DFT results

* Sr5Ga2N4 (space group Cmce, #64), at 600 K: DFT (r2SCAN) median phonon MFP for thermal transport 14 nm, median phonon group velocity (heat-carrying modes) 2.4 km s⁻¹, thermal-conductivity-weighted median phonon lifetime 5.9 ps
* CsSn (space group P-43n), at 300 K: DFT (r2SCAN) median phonon MFP for thermal transport 20 nm, median phonon group velocity (heat-carrying modes) 0.97 km s⁻¹, thermal-conductivity-weighted median phonon lifetime 15 ps
* ordered Mg0.5Zn0.5S (space group Pmc2_1, #26), at 300 K: DFT (r2SCAN) median phonon MFP for thermal transport 130 nm, median phonon group velocity (heat-carrying modes) 2.7 km s⁻¹, thermal-conductivity-weighted median phonon lifetime 46 ps
* X1-Nd2SiO5, at 300 K: DFT (r2SCAN) median phonon MFP for thermal transport 31 nm, median phonon group velocity (heat-carrying modes) 3.1 km s⁻¹, thermal-conductivity-weighted median phonon lifetime 8.9 ps
* CaAl2As2 (space group R-3m, #166), at 600 K: DFT (r2SCAN) median phonon MFP for thermal transport 20 nm, median phonon group velocity (heat-carrying modes) 2.9 km s⁻¹, thermal-conductivity-weighted median phonon lifetime 6.3 ps
* ZnAs2 (space group P21/c), at 300 K: DFT (r2SCAN) median phonon MFP for thermal transport 200 nm, median phonon group velocity (heat-carrying modes) 2.2 km s⁻¹, thermal-conductivity-weighted median phonon lifetime 74 ps
* Ba6Mg7H26 (space group Immm, #71), at 300 K: DFT (r2SCAN) median phonon MFP for thermal transport 43 nm, median phonon group velocity (heat-carrying modes) 2.6 km s⁻¹, thermal-conductivity-weighted median phonon lifetime 19 ps
* TaS4 (space group C2/c), at 600 K: r²SCAN+rVV10 median phonon MFP for thermal transport 28 nm, median phonon group velocity (heat-carrying modes) 3.1 km s⁻¹, thermal-conductivity-weighted median phonon lifetime 9.0 ps
* gamma-eucryptite (LiAlSiO4) (space group Pc), at 300 K: DFT (r2SCAN) median phonon MFP for thermal transport 53 nm, median phonon group velocity (heat-carrying modes) 3.6 km s⁻¹, thermal-conductivity-weighted median phonon lifetime 12 ps
* CsNaTe (space group P4/nmm, #129), at 300 K: r²SCAN+rVV10 median phonon MFP for thermal transport 18 nm, median phonon group velocity (heat-carrying modes) 1.3 km s⁻¹, thermal-conductivity-weighted median phonon lifetime 12 ps
* TiSnO4 (space group I-4m2), at 600 K: DFT (r2SCAN) median phonon MFP for thermal transport 7.6 nm, median phonon group velocity (heat-carrying modes) 3.3 km s⁻¹, thermal-conductivity-weighted median phonon lifetime 1.9 ps
* Mg3CdTe4 (space group P-43m), at 300 K: r²SCAN+rVV10 median phonon MFP for thermal transport 120 nm, median phonon group velocity (heat-carrying modes) 1.8 km s⁻¹, thermal-conductivity-weighted median phonon lifetime 74 ps
* CaGeSeO6 (space group P312, #149), at 600 K: DFT (r2SCAN) median phonon MFP for thermal transport 16 nm, median phonon group velocity (heat-carrying modes) 3.8 km s⁻¹, thermal-conductivity-weighted median phonon lifetime 4.2 ps
* Sc2Se3 (space group Immm, #71), at 300 K: DFT (r2SCAN) median phonon MFP for thermal transport 37 nm, median phonon group velocity (heat-carrying modes) 2.5 km s⁻¹, thermal-conductivity-weighted median phonon lifetime 15 ps
* Sr2Ge (space group Fm-3m, #225), at 600 K: DFT (r2SCAN) median phonon MFP for thermal transport 11 nm, median phonon group velocity (heat-carrying modes) 2.4 km s⁻¹, thermal-conductivity-weighted median phonon lifetime 4.4 ps
* Zr2FePtBi2 (space group I-42d, #122), at 300 K: DFT (r2SCAN) median phonon MFP for thermal transport 61 nm, median phonon group velocity (heat-carrying modes) 2.1 km s⁻¹, thermal-conductivity-weighted median phonon lifetime 25 ps
* tetragonal spinel LiZnNbO4, at 300 K: DFT (r2SCAN) median phonon MFP for thermal transport 61 nm, median phonon group velocity (heat-carrying modes) 3.3 km s⁻¹, thermal-conductivity-weighted median phonon lifetime 17 ps
* ZrCl3 (space group C2/m, #12), at 600 K: r²SCAN+rVV10 median phonon MFP for thermal transport 11 nm, median phonon group velocity (heat-carrying modes) 2.1 km s⁻¹, thermal-conductivity-weighted median phonon lifetime 4.5 ps
* BaUP2S8 (space group P4_2/mbc, #135), at 600 K: r²SCAN+rVV10 median phonon MFP for thermal transport 23 nm, median phonon group velocity (heat-carrying modes) 1.8 km s⁻¹, thermal-conductivity-weighted median phonon lifetime 10 ps
* Cu2ZnSnSe3S (space group Cm, #8), at 300 K: DFT (r2SCAN) median phonon MFP for thermal transport 270 nm, median phonon group velocity (heat-carrying modes) 2.3 km s⁻¹, thermal-conductivity-weighted median phonon lifetime 100 ps
* Rb2CuBr2Cl2 (space group Cmce, #64), at 300 K: r²SCAN+rVV10 median phonon MFP for thermal transport 10 nm, median phonon group velocity (heat-carrying modes) 1.6 km s⁻¹, thermal-conductivity-weighted median phonon lifetime 5.3 ps
* Ta2Co (space group I4/mcm, #140), at 600 K: DFT (r2SCAN) median phonon MFP for thermal transport 17 nm, median phonon group velocity (heat-carrying modes) 2.3 km s⁻¹, thermal-conductivity-weighted median phonon lifetime 8.9 ps
* La2ScAlO6 (space group P2_1/c, #14), at 300 K: DFT (r2SCAN) median phonon MFP for thermal transport 36 nm, median phonon group velocity (heat-carrying modes) 3.2 km s⁻¹, thermal-conductivity-weighted median phonon lifetime 11 ps
* Mg(VO)2(PO4)2 (space group P21/c), at 300 K: r²SCAN+U median phonon MFP for thermal transport 33 nm, median phonon group velocity (heat-carrying modes) 3.8 km s⁻¹, thermal-conductivity-weighted median phonon lifetime 8.3 ps
* ordered Mg0.5Cd0.5S (space group P-4m2, #115), at 300 K: DFT (r2SCAN) median phonon MFP for thermal transport 120 nm, median phonon group velocity (heat-carrying modes) 2.3 km s⁻¹, thermal-conductivity-weighted median phonon lifetime 58 ps
* CaPdSeO6 (space group P312, #149), at 300 K: DFT (r2SCAN) median phonon MFP for thermal transport 43 nm, median phonon group velocity (heat-carrying modes) 3.4 km s⁻¹, thermal-conductivity-weighted median phonon lifetime 13 ps
* half-Heusler ScAuSn (space group F-43m, #216), at 300 K: DFT (r2SCAN) median phonon MFP for thermal transport 120 nm, median phonon group velocity (heat-carrying modes) 2.1 km s⁻¹, thermal-conductivity-weighted median phonon lifetime 50 ps
* LaB3O6 (space group C2/c), at 600 K: DFT (r2SCAN) median phonon MFP for thermal transport 2.4 nm, median phonon group velocity (heat-carrying modes) 3.5 km s⁻¹, thermal-conductivity-weighted median phonon lifetime 1.2 ps
* LaTiSbO6 (space group P312, #149), at 600 K: DFT (r2SCAN) median phonon MFP for thermal transport 6.7 nm, median phonon group velocity (heat-carrying modes) 2.8 km s⁻¹, thermal-conductivity-weighted median phonon lifetime 2.5 ps
* Cs2Ti(IO3)6 (space group R-3, #148), at 300 K: DFT (r2SCAN) median phonon MFP for thermal transport 13 nm, median phonon group velocity (heat-carrying modes) 1.8 km s⁻¹, thermal-conductivity-weighted median phonon lifetime 7.2 ps
* LiSmP4O12 (space group C2/c, #15), at 300 K: DFT (r2SCAN) median phonon MFP for thermal transport 35 nm, median phonon group velocity (heat-carrying modes) 3.0 km s⁻¹, thermal-conductivity-weighted median phonon lifetime 10 ps
* CoCrSe2 (space group Pmm2), at 600 K: r²SCAN+rVV10 median phonon MFP for thermal transport 30 nm, median phonon group velocity (heat-carrying modes) 2.1 km s⁻¹, thermal-conductivity-weighted median phonon lifetime 13 ps